With r²SCAN, we obtain for c-SrTiO3:H (Pm-3m) with H_O on 4.17% of O sites, 2.1×10²¹ cm⁻³ (periodic neutral impurities, r2SCAN lattice of the undoped host) (remark: the same calculation in HSE06 missed its lab check) a spin–orbit coupling (SOC) correction to the optical mass for rigid-band filling of the pure host to the same electron density of 0.0 %.